Q: What does r2SCAN+D3(BJ)-ATM give for the tetragonal Sc2As (001) surface (P4/nmm) (14.8 Å film)?
A: The DOS within ~0.2 eV of EF is 0.890 states/eV per atom.

Q: What does OFR2 give for tetragonal ordered Ta0.5Nb0.5C (P4/nmm)?
A: The DOS within ~0.2 eV of EF is 0.338 states/eV per atom.

Q: What does DFT-r2SCAN give for the monoclinic Sc6Se5S (010) surface (C2/m) (5.7 Å film)?
A: The DOS within ~0.2 eV of EF is 0.580 states/eV per atom.

Q: What does r2SCAN+SOC give for the tetragonal TiTa8 (100) surface (I4/mmm) (4.9 Å film) (remark: doubtful)?
A: The DOS within ~0.2 eV of EF is 0.874 states/eV per atom.